DFT results

* Pd₅AgTe (space group P4/mmm): r²SCAN width of the hyperbolic frequency range 0.00 eV
* HfMoAl (space group Amm2): r²SCAN width of the hyperbolic frequency range 0.00 eV
* U₂Ru₃Be (space group R-3m): r²SCAN width of the hyperbolic frequency range 0.00 eV
* MgZr₄Cu (space group P4/mmm): r²SCAN width of the hyperbolic frequency range 0.00 eV
* orthorhombic dicobalt silicide: r²SCAN width of the hyperbolic frequency range 0.00 eV
* Mg₃Rh₄Al (space group P4/mmm): r²SCAN width of the hyperbolic frequency range 0.00 eV
* Fe₄Co₅ (space group I4/mmm): r²SCAN width of the hyperbolic frequency range 0.00 eV
* Pd₃Te₈ (space group R-3): r2SCAN+rVV10 width of the hyperbolic frequency range 0.00 eV